Simulation summary

Q: What does r2SCAN50 give for InSb3S2Te4 in Pm (+2% biaxial strain in the (001) plane, other dimensions held)?
A: The computed smallest direct gap is 2.593 eV.

Task: estimate the DFT (r2SCAN) result for Rb$_2$KAu$_3$Bi$_2$ in No. 166.
Answer: formation energy -0.4 eV/atom

Q: What does r2SCAN+D3(BJ) give for GaCl3 in P-1 (at 8 GPa)?
A: The median energy of the optical transitions is 9.501 eV.

Task: estimate the DFT-PBEsol result for YScAl$_4$N$_6$ in No. 6 (ε_[001] = +2.4%, uniaxial).
Answer: electron effective mass 0.33 m_e

Task: estimate the MACE-MPA-0 (machine-learned potential) result for Co$_8$Ga in No. 139.
Answer: volume 11 Å³/atom

Task: estimate the rev-vdW-DF2 result for TiPtSe$_2$Te$_2$ in No. 156.
Answer: computed band gap 0.0 eV

Task: estimate the hybrid DFT (HSE06) result for CuAuBi$_2$Te$_6$ in No. 8 (ε_[001] = +2.4%, uniaxial).
Answer: volume 34 Å³/atom

Task: estimate the DFT (r2SCAN) result for BaY$_2$O$_2$ in No. 139.
Answer: lattice constant a 3.979 Å, lattice constant c 18.38 Å, density 3.960 g/cm³ and mean distance to the nearest neighbour 2.587 Å